DFT results

According to rev-vdW-DF2, the surface step Al(C2H5)3Cl* + Cu* → Al(C2H5)2Cl* + Cu(C2H5)* on the Al/Cu-terminated (001) surface of η2-CuAl, indexed with axes b < c < a (remark: the saddle is only one stage's, and another may be higher; DFT didn't follow the whole path) has a r(Al···C) of the scissile bond in the transition structure of 3.03 angstrom, a length of the forming C-Cu bond in the transition state of 1.97 angstrom, a modulus of the imaginary harmonic frequency of the transition structure on a rigid slab of 48 1/cm, a Q_ads^TS (Bader, net) of -0.92 e and a ZPE(TS) − ZPE(reactant state) of -0.04 eV.
At the rev-vdW-DF2 level, the reaction Al(CH3)3* → Al(CH3)2* + CH3* on Al-terminated RuAl(100) precovered with 13.0 F per nm² (1.07 nm² cell) (remark: the surface itself rearranges; the layer rearranges into a higher form than its reference, and a lower one may exist; an earlier saddle may be higher) shows a r(Al···C) of the scissile bond in the transition structure of 3.19 angstrom, a modulus of the imaginary harmonic frequency of the transition structure on a rigid slab of 44 1/cm, a Q_ads^TS (Bader, net) of 0.25 e and a ZPE(TS) − ZPE(reactant state) of 0.00 eV.